Compound & Space group & Case & Method & Result \\
\hline
HgTiNa & P4/nmm, tetragonal & - & r²SCAN & V/N 22.9 A^3/atom \\
MgAl$_{10}$O$_{46}$N$_{12}$ & C2/m, monoclinic & non-spin-polarized & r2SCAN+rVV10 & heat of formation -1.36 eV atom⁻¹ \\
Be$_{16}$Co$_{3}$Fe$_{4}$V & P$\bar{4}$3m, cubic & - & r²SCAN & compression modulus 151 GPa \\
calciborite (CaB2O4) & Pccn & - & HSE & calculated E$_{gap}$ 7.91 eV \\
HgMg$_{2}$O$_{3}$ & P6$_{3}$/mmc, hexagonal & - & r2SCAN+rVV10 & V/N 11.7 A^3/atom \\
Ir$_{5}$BaB$_{3}$ & Cm, monoclinic & - & r²SCAN & ρ 13.52 g/cm^3; energy above the convex hull of competing phases 27 meV/atom; E$_{coh}$ 6.63 eV atom⁻¹; density of states at the Fermi energy 0.40 per eV per atom \\
Zr2Nb4Fe7 & R-3m & (01-15) surface & r²SCAN & work function φ 3.87 eV \\
Al$_{6}$Mn$_{8}$Mo$_{3}$ScC$_{6}$ & Cm, monoclinic & - & r²SCAN & ρ 5.78 g/cm^3; energy above the convex hull of competing phases 63 meV/atom; E$_{coh}$ 4.97 eV atom⁻¹; density of states at the Fermi energy 0.41 per eV per atom \\
MoHgS$_{2}$ & R3m, rhombohedral & - & r2SCAN+rVV10 & magnetic moment per atom 0.00 Bohr magnetons per atom \\
Al$_{2}$Mn$_{3}$VC$_{2}$ & P6$_{3}$/mmc, hexagonal & - & r²SCAN & ρ 5.29 g/cm^3; energy above the convex hull of competing phases 69 meV/atom; E$_{coh}$ 4.86 eV atom⁻¹; density of states at the Fermi energy 0.34 per eV per atom \\
chalcopyrite copper aluminum diselenide & - & - & AFQMC on cohesion (with the RPA's size correction) & E$_{coh}$ (AFQMC) 3.92 eV atom⁻¹; correlation share of E$_{coh}$ 41 % \\
Bi$_{2}$YNa$_{2}$Cs & Pmc2$_{1}$, orthorhombic & - & r²SCAN & heat of formation -0.64 eV atom⁻¹ \\